First-principles data

ZnSnO3 (amorphous), reaction Zn-O + H2 → Zn-H + H-O of one molecule with one Zn-O bond, attack at Zn in 5-fold O coordination, breaking a typical 2.06 Å bond to O, which has 2 Sn and 2 Zn nearest neighbors and bond angles of 104°, 109° and 110° with that bond
functional: r²SCAN+rVV10
remark: a learned potential made the glass; reducing the cations instead may be far more favourable; the attacked bond doesn't fully break; a higher saddle may lie on the way
zero-point correction to the transition-state energy (relative to the free gas and the empty glass): 0.09 eV

monoclinic zirconia, Ga replacing Zr neighboring N replacing O (Ga_Zr–N_O), charge +1, spin 1/2, on the O site with 3 Zr at a mean 2.09 Å, about C1 symmetry, nucleus: Zr with 7 O at 2.01 to 2.38 Å and 1 N at 2.95 Å, 2.95 Å from the atom with the most spin
functional: r²SCAN on HSE06 geometries
remark: this charge is never the stable one; the isotropic part is numerically unsure by about 3 MHz; the isotropic part lacks core polarization; in a test radical the isotropic part was over 25% off the all-electron value
isotropic ⁹¹Zr hyperfine coupling a: -4.66 MHz

sphalerite (zinc sulfide), H interstitial defect (H_i), total magnetic moment 0 μB for q = +1 and 1 μB for q = 0
functional: DD-r²SCAN
remark: one charge is never the lowest (negative U)
transition level above valence band (+1/0): 2.88 eV
transition level below conduction band (+1/0): 1.06 eV

V_O–N complex near the a-HfO2/a-Al2O3 interface, 0.1 Å deep in a-Al2O3, measured from interface 1
functional: r2SCAN
remark: one site in one model; one charge is only metastable; the glass itself may hold the carrier; the defect moves or rebonds away from this site; a nearby site is lower; a lower state of another sort isn't counted; includes a wider rearrangement of the stack; an unsure charge correction; its depth differs with its charge; the same calculation in HSE06 missed its lab check
transition level above valence band of amorphous HfO2 (+5/+4): -0.18 eV

the gas-phase abstraction Ga(CH3)3 + O → Ga(CH2)(CH3)2 + OH
functional: CCSD(T)//ωB97X-D3(BJ)
reaction enthalpy at 298 K: -11.4 kJ/mol

orthorhombic-phase Hf0.5Zr0.5O2 with TiN(111) top and bottom electrodes, interstitial H (1.8 Å into the orthorhombic Hf0.5Zr0.5O2 from the electrode's outer plane that the polarization points away from; nearest its centre are H at 0.0 Å, Ti at 1.8 Å and Hf at 2.0 Å) in a stack
functional: PBEsol on r²SCAN geometries
remark: atoms' shifts narrowly missed their lab check; one small model of the interface; the stack's own moments are left out
initial-state N 1s binding-energy shift caused by the defect (one atom 3.6 Å from the defect's centre): 0.00 eV
initial-state Hf 4f binding-energy shift caused by the defect (one atom 3.6 Å from the defect's centre): -0.01 eV
initial-state Zr 3d binding-energy shift caused by the defect (one atom 3.7 Å from the defect's centre): -0.01 eV

H-terminated Ge(111) (one H per surface Ge atom), etch step (*Ge)Ge(OH)3 + H2O(g) + NH3(g) → *GeH + Ge(OH)4(g) + NH3(g) (H2O breaking the last Ge-Ge back bond, with NH3 as the proton's relay; once the site has reacted with 2 H2O), lateral cell size: 1.25 nm²
functional: RPBE//r²SCAN+rVV10
remark: not checked against measurements
co-adsorption energy of both molecules before reaction (negative if bound): -0.45 eV

initially bare diamond(100), with symmetric dimers (2×1), after adsorbing 11.9 HF per nm², reaction HF(g) → HF(surface, split or whole), in-plane supercell area: 1.01 nm2
functional: rev-vdW-DF2//r²SCAN+rVV10
remark: r2SCAN+rVV10 missed its lab check on metals; r2SCAN+rVV10's magnetism here may be an artefact
mean reaction energy (from zero up to this coverage): -2.14 eV
mean reaction energy (from 7.9 per nm² up to this coverage): -0.33 eV

InSb (F-43m) with Hg on 3.12% of the In sites (4.5×10²⁰ cm⁻³), periodic array of neutral dopants, at the undoped r2SCAN+rVV10 lattice, no spin-orbit coupling
functional: HSE06 on r²SCAN geometries
remark: this method missed its lab check
calculated change in the band gap on doping (between the host-like band edges): -0.064 eV

a 6-layer stack of WSe2 in AbA BcB CaC AbA CaC AbA stacking, sites lettered from the bottom, anions in capitals
functional: rev-vdW-DF2
remark: not checked against measurements; sensitive to the choice of valence shells
interlayer binding energy (per interface): 22.49 meV/Å²

amorphous In-Ga-Zn oxide (In:Ga:Zn = 3:2:1), Ga atom (bonded to 4 O; 3.74 Å from the defect) at an O vacancy (charge +2; the missing O was bonded to 2 In and 1 Ga; nearest metals Ga at 2.1 Å, In at 2.4 Å, In at 2.4 Å, In at 3.5 Å and Ga at 3.7 Å)
functional: HSE06 on r²SCAN geometries
remark: such values missed their lab check; a learned potential made the glass
quadrupole coupling C_Q of ⁷¹Ga: 4.8 MHz

α-cristobalite SiO2(101) with 4.9 single Si-OH groups per nm², reaction O-Sb(OEt)2* + H → O-Sb(OEt)* + EtOH (ligand's removal by a hydrogen atom; following O-H* + Sb(OEt)3 → O-Sb(OEt)2* + EtOH; the grafted Sb is bonded to one O of the surface), 1.63 nm² simulation cell
functional: transition-state theory on rev-vdW-DF2//r²SCAN+rVV10
remark: not checked against measurements; a lower path may exist
log10 of the rate of crossing the barrier in s⁻¹ (from the gas at 1 Torr, per free site, 100 °C): 1.5
log10 of the rate of crossing the barrier in s⁻¹ (from the gas at 1 Torr, per free site, 200 °C): 2.2
log10 of the rate of crossing the barrier in s⁻¹ (from the gas at 1 Torr, per free site, 300 °C): 2.7
log10 of the rate of crossing the barrier in s⁻¹ (from the gas at 1 Torr, per free site, 400 °C): 3.0

rock-salt phase of AlN containing 18.8 at.% Mg (cation basis) with a compensating N-site vacancy fraction of 6.25%, cell and ions relaxed to zero stress, single Al39Mg9N45 SQS cell
functional: r²SCAN+rVV10
remark: this method missed its lab check
energy relative to the wurtzite phase: 134.6 meV per formula unit

magnesium oxide (MgO), B replacing Mg neighboring Li replacing Mg (B_Mg–Li_Mg), energetically preferred configuration in each charge state
functional: r2SCAN
remark: not checked against measurements
transition level above valence band (0/-1): 5.41 eV
pressure coefficient of the transition level's height above the valence band (0/-1): 4 meV/GPa
pressure coefficient of the transition level's depth below the conduction band (0/-1): 57 meV/GPa

silicon (Si), substitutional Au atom neighboring a substitutional Te atom (Au_Si–Te_Si), energetically preferred configuration in each charge state
functional: r2SCAN
lowest principal value of the elastic dipole (positive if it expands the crystal) (charge 0): 4.9 eV
middle principal value of the elastic dipole (positive if it expands the crystal) (charge 0): 11.4 eV
highest principal value of the elastic dipole (positive if it expands the crystal) (charge 0): 13.5 eV

MgSiO3 (amorphous), one He atom
functional: r²SCAN+rVV10
remark: not checked against measurements; a learned potential made the glass
barrier to permeation (highest point of the easiest path through the glass, relative to the free gas, median over 5 cells): 0.99 eV
barrier to permeation with zero-point energy (highest point of the easiest path through the glass, relative to the free gas, median over 5 cells): 1.06 eV
barrier to diffusion (highest point of the easiest path through the glass, relative to the lowest site, median over 5 cells): 0.96 eV
barrier to diffusion with zero-point energy (highest point of the easiest path through the glass, relative to the lowest site, median over 5 cells): 1.00 eV